DFT results

TiAl2Ru3 [#123] | r2SCAN | DOS near EF (about ±0.2 eV): 0.624 states/eV per atom | polarization-averaged intraband plasma energy: 6.103 eV | Drude ħω_p (ab-plane component): 6.284 eV | unscreened plasma frequency along c: 5.723 eV | direction-averaged ρλ: 7.908 10⁻¹⁶ Ω m² | ab-plane ρ × λ: 7.661 10⁻¹⁶ Ω m²
ferroselite (FeSe2), +2% [001] uniaxial strain, lateral dimensions fixed | PET-OMat-S (machine-learned potential) | E(ε) − E(0): 4.914 meV atom⁻¹ | stress along the uniaxial loading direction (positive for tension): 4.609 GPa